Simulation summary

formula & system & theory & remark & isotropic hyperfine coupling constant of ¹⁷⁷Hf [MHz] & axial part (A∥ − A$_{iso}$)/2 of the ¹⁷⁷Hf hyperfine tensor [MHz] \\
\hline
m-HfO$_2$ & complex of an yttrium dopant on a hafnium site and a nitrogen dopant on an oxygen site, charge +3, spin 1/2, on the O site with 3 Hf at a mean 2.08 Å, about C1 symmetry, nucleus: Hf with 7 O at 2.03 to 2.31 Å, 3.08 Å from the atom with the most spin & DD-PBE0 on HSE06 geometries & the isotropic part lacks core polarization & 21.6 & 2.00 \\